Calculated properties

## rhombohedral ZrSnS2 [R-3m]
DFT-r2SCAN results
real part of the dielectric constant at a wavelength of 633 nm: -1.8
imaginary relative permittivity (2nk) at 633 nm: 6.6